r²SCAN run on Ga3B2As4Sb (space group Cm, monoclinic) finished: average of the 4 shortest interatomic distances from the Ga site = 2.441 angstrom
r²SCAN run on Al2Ga6P2Sb5As (space group Cm) finished: average of the 4 shortest interatomic distances from the Ga site = 2.557 angstrom
r²SCAN run on In2Ga3P4Sb (space group Cm, monoclinic) finished: average of the 4 shortest interatomic distances from the Ga site = 2.431 angstrom
PBEsol run on Ga4Sb3PS4 (space group Cm, monoclinic) finished: average of the 4 shortest interatomic distances from the Ga site = 2.415 angstrom